We ran MACE-MPA-0 (machine-learned potential) on MgYRh2Sn2 (P-3m1) (keeping the MgYRh2Ge2 lattice) and found that its incompressibility is 172 GPa.
When HfTiZr2O2 (P1) is calculated with MACE-MPA-0 (machine-learned potential), the incompressibility is 179 GPa.
We ran DFT (PBEsol) on NaLi2AcP2 (P-3m1) and found that its incompressibility is 53 GPa.
When VWB4 (Pmma) is calculated with DFT (PBEsol), the incompressibility is 320 GPa.
When Pd3AuSn6 (R-3m) is calculated with DFT (PBEsol), the incompressibility is 96 GPa.
When Cs5CoSO2 (P4/mmm) is calculated with DFT (PBEsol), the incompressibility is 22 GPa.
When TiMo5 (Cmmm) (keeping the HfMo5 lattice) is calculated with DFT (PBEsol), the incompressibility is 207 GPa.
We ran PET-OMat-S (machine-learned potential) on Pd9CuSn2 (P4/mmm) and found that its incompressibility is 147 GPa.
When B2 NiTi (Pm-3m) is calculated with DFT (LDA), the incompressibility is 191 GPa. Measurements on NiTi (Pm-3m) find a bulk modulus of 140 GPa (B2).
We ran PET-OMat-S (machine-learned potential) on PbGe4SiN8 (I-4) and found that its incompressibility is 170 GPa.
We ran DFT (PBEsol) on VMnFe4 (F-43m) (on the lattice of VMoFe4) (remark: doubtful) and found that its incompressibility is 176 GPa.
When Ru5InAl4 (P4/mmm) is calculated with MACE-MPA-0 (machine-learned potential), the incompressibility is 181 GPa.
We ran PET-MAD-S 1.6 (machine-learned potential) on WIr5 (Amm2) and found that its incompressibility is 274 GPa.
When CaTl2Se2O8 (R-3m) is calculated with SevenNet-0 (machine-learned potential), the incompressibility is 14 GPa.
We ran rVV10 on C3I3N3 (R-3c) and found that its incompressibility is 18 GPa.
When Sn4PbSiN2 (P2/m) is calculated with hybrid DFT (HSE06), the incompressibility is 66 GPa.
When CoAgCu2Al6 (P3m1) is calculated with DFT (r2SCAN), the incompressibility is 122 GPa.
When Ta3AgAu (Cm) is calculated with EAM (force field) (remark: doubtful: it relaxed to a cell whose proportions differ from the given one's by over 8%), the incompressibility is 148 GPa.
We ran PET-OMat-S (machine-learned potential) on La2Mn2CGa2 (C2/m) and found that its incompressibility is 58 GPa.
We ran PET-OMat-S (machine-learned potential) on Ni3Fe (P63/mmc) and found that its incompressibility is 177 GPa.
We ran MACE-MPA-0 (machine-learned potential) on Ti5Mo4Ru (P4/mmm) and found that its incompressibility is 144 GPa.
When TiCoCuZn (F-43m) is calculated with PET-OMat-S (machine-learned potential), the incompressibility is 144 GPa.
When IrCo4 (C2/m) is calculated with PET-OMat-S (machine-learned potential), the incompressibility is 170 GPa.
When Cu4Sc4Se7S (Imm2) is calculated with PET-MAD-S 1.6 (machine-learned potential), the incompressibility is 63 GPa.